DFT results

compound & space group & case & theory & remark & result \\
\hline
Be3HgTe4 & P-43m & +3% biaxial strain in the (110) plane & r²SCAN & - & strain-induced change in total energy 15.05 meV/atom; mean in-plane normal stress in the tension-positive convention 3.042 GPa \\
C15 NbCo2 & #227 & +2% biaxial strain in the (001) plane & MACE-MPA-0 (machine-learned potential) & - & strain-induced change in total energy 8.201 meV/atom; mean in-plane normal stress in the tension-positive convention 5.073 GPa \\
SiS & Cmc21 & +3% biaxial strain in the (010) plane & DFT-LDA & doubtful: the cell's symmetry or starting geometry may have kept it from a lower structure & strain-induced change in total energy 14.76 meV/atom; mean in-plane normal stress in the tension-positive convention 3.390 GPa \\
Al2BAs3 & #119 & -1.5% biaxial strain in the (001) plane & GGA-PBEsol & - & strain-induced change in total energy 4.092 meV/atom; mean in-plane normal stress in the tension-positive convention -2.263 GPa \\
Be2Zn3CdSe2Te4 & #5 & +2% uniaxial strain along [100] & PET-OMat-S (machine-learned potential) & - & strain-induced change in total energy 1.472 meV/atom; stress along the uniaxial loading direction (positive for tension) 0.929 GPa \\
SrRu2O6 & #162 & +0.8% biaxial strain in the (10-10) plane & r²SCAN & - & strain-induced change in total energy 0.590 meV/atom; mean in-plane normal stress in the tension-positive convention 0.937 GPa \\
MgZr3 & #139 & +1.5% biaxial strain in the (001) plane & BEEF-vdW & - & strain-induced change in total energy 4.120 meV/atom; mean in-plane normal stress in the tension-positive convention 1.954 GPa \\
chalcopyrite zinc germanium diarsenide & - & +1.2% biaxial strain in the (110) plane & r²SCAN+D3(BJ) & - & strain-induced change in total energy 3.084 meV/atom; mean in-plane normal stress in the tension-positive convention 1.830 GPa \\
MgCd2ZnO4 & R3m & +5.4% shear strain between [0001] and [11-20] & MACE-MPA-0 (machine-learned potential) & - & strain-induced change in total energy 2.170 meV/atom; τ_shear 0.890 GPa \\
wurtzite beryllium monoxide & - & +1% uniaxial strain along [1-100] & SG4 & - & strain-induced change in total energy 0.765 meV/atom; stress along the uniaxial loading direction (positive for tension) 3.869 GPa \\
Cs2TlCl3 & #71 & +0.75% biaxial strain in the (001) plane & r²SCAN & - & strain-induced change in total energy 0.338 meV/atom; mean in-plane normal stress in the tension-positive convention 0.182 GPa \\
Ba2LaZrO6 & C2/m & -2.4% uniaxial strain along [010], other dimensions held & MACE-MPA-0 (machine-learned potential) & - & strain-induced change in total energy 4.483 meV/atom; stress along the uniaxial loading direction (positive for tension) -3.508 GPa \\
CsMg4PAs2 & #123 & -2% biaxial strain in the (100) plane & MACE-MPA-0 (machine-learned potential) & - & strain-induced change in total energy 3.275 meV/atom; mean in-plane normal stress in the tension-positive convention -0.989 GPa \\
tricopper nitride & #221 & -1.5% uniaxial strain along [111] & GGA-PBEsol & - & strain-induced change in total energy 0.590 meV/atom; stress along the uniaxial loading direction (positive for tension) -0.732 GPa \\
Cs3PS3 & #160 & -0.75% uniaxial strain along [1-100] & r²SCAN & - & strain-induced change in total energy 0.089 meV/atom; stress along the uniaxial loading direction (positive for tension) -0.115 GPa \\
ScTaO4 & I-4m2 & -2.25% uniaxial strain along [001], other dimensions held & OFR2 & - & strain-induced change in total energy 4.398 meV/atom; stress along the uniaxial loading direction (positive for tension) -4.405 GPa \\
Ni3In2Se2 & #166 & -2.25% biaxial strain in the (11-20) plane, other dimensions held & PET-OMAD-S (machine-learned potential) & - & strain-induced change in total energy 10.81 meV/atom; mean in-plane normal stress in the tension-positive convention -4.963 GPa \\
Cs2Rb2BeAsP & #160 & +1.5% biaxial strain in the (0001) plane & r²SCAN & - & strain-induced change in total energy 1.775 meV/atom; mean in-plane normal stress in the tension-positive convention 0.463 GPa \\
Mg3Nb2O8 & C2/m & -4.5% uniaxial strain along [001] & MACE-MPA-0 (machine-learned potential) & - & strain-induced change in total energy 11.51 meV/atom; stress along the uniaxial loading direction (positive for tension) -6.528 GPa \\
BaMg2SeS2 & #71 & -3% uniaxial strain along [001] & r²SCAN & - & strain-induced change in total energy 6.288 meV/atom; stress along the uniaxial loading direction (positive for tension) -2.829 GPa \\
KCdSbCl6 & P312 & -3% biaxial strain in the (0001) plane, other dimensions held & optPBE-vdW & - & strain-induced change in total energy 12.35 meV/atom; mean in-plane normal stress in the tension-positive convention -1.942 GPa \\
Ag2CdSiSSe3 & #8 & +2% biaxial strain in the (001) plane & DFT-LDA & - & strain-induced change in total energy 3.087 meV/atom; mean in-plane normal stress in the tension-positive convention 1.056 GPa \\
Rb2TlI3 & #71 & -0.75% biaxial strain in the (001) plane & DFT-LDA & - & strain-induced change in total energy 0.394 meV/atom; mean in-plane normal stress in the tension-positive convention -0.206 GPa \\
RbLi2SbBr6 & R-3 & +0.8% biaxial strain in the (0001) plane & GGA-PBEsol & - & strain-induced change in total energy 0.431 meV/atom; mean in-plane normal stress in the tension-positive convention 0.255 GPa \\
InAl3P4 & #156 & +2.25% shear strain between [0001] and [1-100] & PET-MAD-S 1.6 (machine-learned potential) & - & strain-induced change in total energy 1.255 meV/atom; τ_shear 0.797 GPa \\
SeTe2 & #1 & +0.5% biaxial strain in the (001) plane & r²SCAN+D3(BJ) & - & strain-induced change in total energy 0.291 meV/atom; mean in-plane normal stress in the tension-positive convention 0.292 GPa \\
Ag2CdSnS4 & #6 & +1.5% uniaxial strain along [100] & r²SCAN & - & strain-induced change in total energy 0.935 meV/atom; stress along the uniaxial loading direction (positive for tension) 0.810 GPa \\
In4AlN5 & #160 & -4.5% uniaxial strain along [1-100] & PET-OMat-S (machine-learned potential) & - & strain-induced change in total energy 14.98 meV/atom; stress along the uniaxial loading direction (positive for tension) -6.813 GPa \\
α-PbO2-type germanium(IV) oxide & - & +0.75% biaxial strain in the (001) plane & LAK & - & strain-induced change in total energy 1.035 meV/atom; mean in-plane normal stress in the tension-positive convention 3.791 GPa \\
ilmenite zinc tin trioxide & - & +3% biaxial strain in the (0001) plane, other dimensions held & SevenNet-l3i5 (machine-learned potential) & - & strain-induced change in total energy 24.31 meV/atom; mean in-plane normal stress in the tension-positive convention 10.08 GPa \\
Ga2Al3P4As & #44 & +2.4% biaxial strain in the (010) plane & GFN1-xTB (tight binding) & - & strain-induced change in total energy 10.24 meV/atom; mean in-plane normal stress in the tension-positive convention 3.070 GPa \\
pyrochlore-type scandium pyrosilicate & - & -2% biaxial strain in the (111) plane & MACE-MPA-0 (machine-learned potential) & - & strain-induced change in total energy 9.917 meV/atom; mean in-plane normal stress in the tension-positive convention -8.684 GPa \\